DFT results

[HSE06 on r²SCAN+rVV10 geometries] polar orthorhombic (Pca21) ZrO2 with Sb on 12.5% of the cation sites and compensating vacancies on 3.12% of the O sites, stress-free, one quasi-random Zr28Sb4O62 cell (remark: not checked against measurements): calculated energy gap (counting any defect levels) = 3.3 eV
[r²SCAN+rVV10] 4-methylamino-3-penten-2-one adsorbed on bare Cu(111), adsorbed as the whole molecule, 1.14 per square nanometre (remark: this method missed its lab check): ΔE_ads (negative means binding) = -1.19 eV
[PBEsol] Al (space group Fm-3m), in tension along [211], other stresses relaxed: σ_true at 1% tensile strain = 0.86 GPa, σ_true at 2.5% tensile strain = 2.03 GPa, σ_true at 5% tensile strain = 3.77 GPa, σ_true at 7.5% tensile strain = 5.15 GPa, σ_true at 10% tensile strain = 6.16 GPa, σ_true at 12.5% tensile strain = 6.90 GPa
[r²SCAN + T-matrix and Boltzmann transport] cubic gallium phosphide, Al_Ga defect, charge-neutral (remark: this method missed its lab check): phonon thermal conductivity at room temperature and a defect density of 1 × 10¹⁷ cm⁻³ = 104 W/mK, phononic thermal conductivity at room temperature with 1 × 10¹⁸ defects per cubic centimeter = 103 W/mK, lattice thermal conductivity at room temperature for a defect concentration of 1 × 10¹⁹ cm⁻³ = 99.8 W/mK, phononic thermal conductivity at room temperature with 1 × 10²⁰ defects per cubic centimeter = 77.5 W/mK, k_L (300 K, defect conc. 1e21 cm⁻³) = 35.2 W/mK